First-principles data

| formula | symmetry | case | experiment | method | remark | result |
|---|---|---|---|---|---|---|
| ordered Hf₀.₅Zr₀.₅Mo₂ | F4̄3m | at 15 GPa | - | r2SCAN+D3(BJ)-ATM+SOC | - | D(E) averaged from about 0.2 eV below to about 0.2 eV above E_F 0.490 states/eV per atom |
| W₃Al | Immm | - | - | DFT-LDA | - | D(E) averaged from about 0.2 eV below to about 0.2 eV above E_F 0.681 states/eV per atom; ⟨v_F⟩ 3.969 10⁵ m/s |
| InGa₃As₂Sb₂ | Pm | under +2.25% shear between [001] and [010] | - | revPBE | doubtful | D(E) averaged from about 0.2 eV below to about 0.2 eV above E_F 0.060 states/eV per atom |
| Ni₃Pd | Pm3̄m | with the lattice vectors of PdPt₃ | - | WC | - | D(E) averaged from about 0.2 eV below to about 0.2 eV above E_F 2.151 states/eV per atom; spin polarization ratio near the Fermi energy -85.50 %; largest local magnetic moment (spin contribution) 0.804 Bohr magnetons |
| YP | Fm3̄m | - | - | DFT (PBEsol) | - | D(E) averaged from about 0.2 eV below to about 0.2 eV above E_F 0.114 states/eV per atom; isotropic shear modulus μ (Hill approximation) 61.99 GPa; E_Hill 151.8 GPa; C11 221.0 GPa; C12 27.08 GPa; C44 45.59 GPa |
| Ag3Cu3Sn2 | Pmm2 | - | - | DFT (PBEsol) | - | D(E) averaged from about 0.2 eV below to about 0.2 eV above E_F 0.272 states/eV per atom |
| PtNi3Ge4 | P4/mmm | at 15 GPa | - | DFT (PBEsol) | - | D(E) averaged from about 0.2 eV below to about 0.2 eV above E_F 0.449 states/eV per atom |
| PdCoO₂ delafossite | - | - | - | LAK | doubtful | D(E) averaged from about 0.2 eV below to about 0.2 eV above E_F 0.117 states/eV per atom |
| KLaHfNbO6 | F-43m | at 2.5 GPa | - | AM05 | - | D(E) averaged from about 0.2 eV below to about 0.2 eV above E_F 0.231 states/eV per atom |
| HfSe₂ | - | two-dimensional structure, with the lattice vectors of TiSe₂ | - | rVV10 | - | D(E) averaged from about 0.2 eV below to about 0.2 eV above E_F 0.184 states/eV per atom |
| Ta₂Nb₂WGe₅ | R3̄m | - | - | DFT (PBE) | - | D(E) averaged from about 0.2 eV below to about 0.2 eV above E_F 0.736 states/eV per atom |
| LiAg₂Cd | Fm3̄m | - | - | r2SCAN meta-GGA | - | D(E) averaged from about 0.2 eV below to about 0.2 eV above E_F 0.286 states/eV per atom; ⟨v_F⟩ 12.44 10⁵ m/s |
| GeSi3C6 | Cm | +2.4% biaxial strain in the (010) plane, other dimensions held | - | r2SCAN meta-GGA | - | D(E) averaged from about 0.2 eV below to about 0.2 eV above E_F 0.119 states/eV per atom; average in-plane stress (tensile positive) 10.54 GPa |
| MnVP₂ | P3̄m1 | - | - | revPBE | - | D(E) averaged from about 0.2 eV below to about 0.2 eV above E_F 0.696 states/eV per atom; ⟨v_F⟩ 2.544 10⁵ m/s; spin polarization ratio near the Fermi energy -8.95 %; largest local magnetic moment (spin contribution) 1.902 Bohr magnetons |
| PdFe | Pm3̄m | - | PdFe (CuAu type, P4/mmm): ordered moment = 2.9 μB (for Fe, ordered state) | DFT-LDA | not the ground state | D(E) averaged from about 0.2 eV below to about 0.2 eV above E_F 1.498 states/eV per atom; ⟨v_F⟩ 2.667 10⁵ m/s; spin polarization ratio near the Fermi energy -87.17 %; largest local magnetic moment (spin contribution) 2.864 Bohr magnetons |
| TaMo₃ | Cmmm | - | - | WC | - | D(E) averaged from about 0.2 eV below to about 0.2 eV above E_F 0.472 states/eV per atom; ⟨v_F⟩ 7.100 10⁵ m/s |
| AgAl | R3̄m | uniaxial strain ∥ [0001]: +2.4%, transverse dimensions constant | - | PW91 | - | D(E) averaged from about 0.2 eV below to about 0.2 eV above E_F 0.338 states/eV per atom; ⟨v_F⟩ 10.27 10⁵ m/s |
| LaPbAlNbO₆ | F4̄3m | - | - | LAK | - | D(E) averaged from about 0.2 eV below to about 0.2 eV above E_F 0.540 states/eV per atom |
| CaLaPd₄Ge₄ | C2/m | -1.5% uniaxial strain parallel to [010] | - | DFT (PBE) | - | D(E) averaged from about 0.2 eV below to about 0.2 eV above E_F 0.550 states/eV per atom |
| KCu₄Se₃ | P4/mmm | - | - | r2SCAN+rVV10 | - | D(E) averaged from about 0.2 eV below to about 0.2 eV above E_F 0.383 states/eV per atom |
| In2TeS | P4/mmm | - | - | PW91 | - | D(E) averaged from about 0.2 eV below to about 0.2 eV above E_F 0.482 states/eV per atom |
| NbTaCo6 | P4/mmm | - | - | DFT (PBEsol) | - | D(E) averaged from about 0.2 eV below to about 0.2 eV above E_F 0.923 states/eV per atom |
| TaNbMo2 | P2/m | +3.6% uniaxial strain along [100], other dimensions held | - | DFT (PBEsol) | - | D(E) averaged from about 0.2 eV below to about 0.2 eV above E_F 0.685 states/eV per atom; ⟨v_F⟩ 5.939 10⁵ m/s; total energy per atom referenced to zero strain 17.49 meV/atom; applied uniaxial stress (σ > 0 for tension) 9.664 GPa |
| WMo2 | Fmmm | -1.5% biaxial strain in the (001) plane | - | RPBE | - | D(E) averaged from about 0.2 eV below to about 0.2 eV above E_F 0.540 states/eV per atom; ⟨v_F⟩ 7.754 10⁵ m/s |